Formula & Symmetry & Method & Reflectance (450 nm) [%] & Reflectance (550 nm) [%] & Reflectance (633 nm) [%] & Reflectance (650 nm) [%] \\
\hline
Pd$_{8}$In$_{2}$Se & Immm & r2SCAN meta-GGA & 51 & 57 & 61 & 61 \\
Lu4B3C4 & P-1 & r2SCAN meta-GGA & 30 & 32 & 32 & 32 \\
Bi4Se2S & R-3m & r²SCAN+rVV10 & 55 & 48 & 46 & 45 \\
Cu$_{2}$AsO$_{4}$ & I4$_{1}$/amd & r²SCAN+U & 14 & 14 & 11 & 11 \\
LaMgNiAl & Amm2 & r2SCAN meta-GGA & 58 & 58 & 57 & 57 \\
Sc$_{3}$Au$_{4}$Al$_{7}$ & C2/m & r2SCAN meta-GGA & 50 & 54 & 57 & 58 \\
SrFeF$_{6}$ & R-3m & r²SCAN+U & 4 & 9 & 8 & 8 \\
Mg$_{4}$NiZn$_{3}$ & P4/mmm & r2SCAN meta-GGA & 75 & 79 & 81 & 81 \\
Ti4Co2Pt3 & P-3m1 & r2SCAN meta-GGA & 54 & 52 & 52 & 51 \\
Y$_{4}$PTe$_{2}$S & P2/m & r²SCAN+rVV10 & 23 & 31 & 35 & 36 \\
Ba$_{3}$Pd$_{4}$Ag$_{2}$ & C2/m & r2SCAN meta-GGA & 42 & 41 & 42 & 43 \\
Ba$_{3}$Pd$_{7}$In$_{2}$ & R-3m & r2SCAN meta-GGA & 49 & 51 & 50 & 50 \\